Computed values

| Compound | Case | Theory | Remark | Number of broken back bonds per cell |
|---|---|---|---|---|
| initially bare Ge(100), with buckled dimers (p(2×2)), after adsorbing 1.6 S per nm² | 1.28 nm² cell | r2SCAN+rVV10 | a rebuilt layer, which a real surface needn't reach | 3 |